Simulation summary

crystal, method, remark, rate per path of hopping in the easiest direction (100 °C) [s⁻¹], rate per path of hopping in the easiest direction (250 °C) [s⁻¹], rate per path of hopping in the easiest direction (400 °C) [s⁻¹]
a single V adatom on Al(111), transition-state theory on RPBE with r²SCAN+rVV10's prefactor, "the same calculation in r2SCAN+rVV10 missed its lab check on barriers; only a scale, as the barrier is under 3 kT", 1.9e+11, 4e+11, 6e+11